At the MACE-MPA-0 (machine-learned potential) level, InAlNSb (P3m1) shows a bulk modulus of 60 GPa.
According to PET-OMat-S+D3(BJ) (machine-learned potential), CdZn3SeSTe2 (P3m1) (1/1 superlattice) has a bulk modulus of 51 GPa.
At the MACE-MPA-0 (machine-learned potential) level, TiCrN2 (P4/mmm) (1/1 superlattice) shows a bulk modulus of 210 GPa.
According to PET-MAD-S 1.6 (machine-learned potential), Al3Ga3P2As2Sb2 (Pc) (2 + 2 superlattice) has a bulk modulus of 64 GPa.
At the PET-OMat-S (machine-learned potential) level, Ta4CN2 (I-4m2) shows a bulk modulus of 305 GPa.
At the PET-MAD-S 1.6 (machine-learned potential) level, TaNbW2Ge2Si6 (Pc) (2/2 superlattice) shows a bulk modulus of 168 GPa.
According to SevenNet-l3i5 (machine-learned potential), ZrSnHf2O8 (Cmmm) (1/1 superlattice) has a bulk modulus of 201 GPa.
According to DFT (PBE), CsRbSe (P4/nmm) (1 + 1 superlattice) has a bulk modulus of 13 GPa.
According to MACE-MPA-0 (machine-learned potential), NiAuZn2 (P4/mmm) has a bulk modulus of 128 GPa.
According to SevenNet-0 (machine-learned potential), HgZnSTe (P3m1) has a bulk modulus of 44 GPa.
At the PET-OMat-S (machine-learned potential) level, GaInNAs (P3m1) shows a bulk modulus of 67 GPa.
At the PET-OMAD-S (machine-learned potential) level, Ag2GaAlS4 (I-4) shows a bulk modulus of 70 GPa.
According to GFN1-xTB (tight binding), Al4P2AsSb (I-4) has a bulk modulus of 71 GPa.
At the EAM (force field) level, FeW (Pm-3m) (1/1 superlattice) shows a bulk modulus of 276 GPa.
According to Stillinger-Weber (force field), Cd2Hg2Zn2Se3S3 (Pm) (1/1 superlattice) has a bulk modulus of 66 GPa.
At the SevenNet-0 (machine-learned potential) level, CoNiAsP (P3m1) (1/1 superlattice) shows a bulk modulus of 167 GPa.
According to PET-OMat-S (machine-learned potential), Co2Pt2CuNi (Pmm2) (1 + 1 superlattice) has a bulk modulus of 189 GPa.
According to PBE+D3(BJ), zinc-blende AlP (F-43m) has a bulk modulus of 89 GPa. In experiments on it, the bulk modulus is 95 GPa.
According to SevenNet-0 (machine-learned potential), YIrMg (Imma) has a bulk modulus of 87 GPa.
At the DFT (PBEsol) level, In3PAs2 (Imm2) shows a bulk modulus of 59 GPa.
According to PET-OMAD-S (machine-learned potential), BaSrPt2As2 (P-3m1) (1/1 superlattice) has a bulk modulus of 72 GPa.
According to PET-MAD-S 1.6 (machine-learned potential), Al2SbAs (Pmn21) (2/2 superlattice) has a bulk modulus of 58 GPa.
According to MACE-MPA-0 (machine-learned potential), PdNiSi2 (Pmn21) has a bulk modulus of 159 GPa.
According to MACE-MPA-0 (machine-learned potential), Ga3AlN2Sb2 (Cm) has a bulk modulus of 48 GPa.